Computed values

Q: What does r²SCAN give for the (101) surface of BeSrF₄ (I4₁/a)?
A: The E_surf is 0.68 J/m^2.

Q: What does r²SCAN give for the (100) surface of IrInMg₂TeO₈ (C2)?
A: The ionisation energy is 4.69 eV.

Task: estimate the r²SCAN result for Sc11Ge10 (I4/mmm).
Answer: E_f -0.89 eV atom⁻¹

Task: estimate the r2SCAN+rVV10 result for the (001) surface of AcY₂BaSbTe₃ (P4/mmm).
Answer: E_surf 0.38 J/m^2

Q: What does GGA-PBEsol give for the (106) surface of YTi3TaN5 (Pmmn)?
A: The E_surf is 1.57 J/m^2.

Task: estimate the the study of doping limits (r2SCAN+rVV10, against HSE06's band edges) result for ordered In₀.₂Ga₀.₇Al₀.₁As (P1).
Answer: p-type Fermi-level pinning energy above the valence-band maximum -0.86 eV

Q: What does r²SCAN give for Nb₁₆InSr₆RbO₃₂ (Pm)?
A: The E_f is -2.77 eV atom⁻¹.

Q: What does r²SCAN give for the (112) surface of W₅B₂S (I4/mcm)?
A: The E_surf is 1.23 J/m^2.